With HSE06, we obtain for the Ca_La defect in beta-LaYbS3 (1/6 substitution) a D(E) averaged from about 0.4 eV below to about 0.4 eV above EF of 0.556 states/eV per atom.
With HSE06, we obtain for Co3RhCu4Al8 (Imm2) a D(E) averaged from about 0.4 eV below to about 0.4 eV above EF of 0.089 states/eV per atom.
Calculations on monoclinic Te2SeSO8 (Cm) with HSE06 yield a median photon energy of the optical transitions of 7.971 eV.
Calculations on the Ga_Co defect in D019 WCo3 (P63/mmc) (dopant: Ga, 8.33%) with PBEsol yield a unit cell dimension a of 5.089 angstrom, a c lattice constant of 4.077 angstrom, a doped-site bond distance d_avg, averaged over the 12 nearest neighbours of 2.543 angstrom and a relative change in mean atomic volume of 2.092 %.
Calculations on In substituting for Al in Rh2PtAl (I-4m2) (1 in 8) with HSE06 yield a D(E) averaged from about 0.4 eV below to about 0.4 eV above EF of 0.719 states/eV per atom.
Calculations on a (11-20)-oriented hexagonal AgAuAl2O4 surface (P-6m2) (4.3 Å slab) with vdW-DF-C09 yield an EA of 4.10 eV.
Calculations on a neutral Cu interstitial in BaAlGeF (P4/nmm) (32-atom cell) with optB88-vdW (remark: doubtful) yield a total spin moment ms of the cell of 0.006 μ_B and a maximum site-projected spin moment of 0.001 μ_B.
Calculations on a (001)-oriented orthorhombic EuIrSn2 surface (Cmcm) (3.7 Å slab) with r2SCAN yield a magnetic moment of 1.83 μB per atom.
With SevenNet-l3i5 (machine-learned potential), we obtain for tetragonal Co2Pt3Cu (P4/mmm) a C44 of 98.38 GPa, a Poisson's ratio (Voigt–Reuss–Hill average) of 0.330, a polycrystalline longitudinal elastic wave velocity vl of 4.361 km/s, a transverse elastic wave velocity in the polycrystal of 2.195 km/s and a θD from the mean sound velocity of 307.2 K.
With optB88-vdW, we obtain for the Mg_Au defect in B11 TiAu (1/16 substitution) a D(E) averaged from about 0.4 eV below to about 0.4 eV above EF of 0.632 states/eV per atom.
With MEAM (force field), we obtain for Mn3Fe3Co (R3m) (remark: not the ground state) a lowest zone-center optical phonon frequency (negative if imaginary) of 42.15 cm-1.
Calculations on Sn substituting for Sb in Sc4AsSbBi2 (P2/m) (1 in 4) with r2SCAN yield a unit cell dimension a of 7.163 angstrom, a b of 4.113 angstrom, a c lattice constant of 7.183 angstrom, a doped-site bond distance d_avg, averaged over the 6 nearest neighbours of 2.888 angstrom and a relative change in mean atomic volume of 0.046 %.
With PBEsol, we obtain for a (001)-oriented B19 VPt surface (19.0 Å slab) a work function Φ of 5.13 eV.
Calculations on a neutral Tl vacancy in NaLa2TlTe4 (P2/m) (32-atom cell, from the pure elements) with PBEsol yield a defect formation energy of 1.44 eV.
With PBEsol, we obtain for a (10-10) thin film of Ca2Ag (approximately 7 Å thick, with Sr on the outermost Ca sites) a D(E) averaged from about 0.2 eV below to about 0.2 eV above EF of 0.902 states/eV per atom.
Calculations on the Cl_O defect (site 3 of 3) in monoclinic NaFeSe2O8 (C2/m) (1/24 substitution) with HSE06 yield a calculated widest DOS gap near the Fermi level EF of 1.685 eV, a calculated energy of the lowest unoccupied state relative to the highest occupied state of 0.435 eV, a total spin moment ms of the cell of 14 μ_B and a maximum site-projected spin moment of 4.182 μ_B.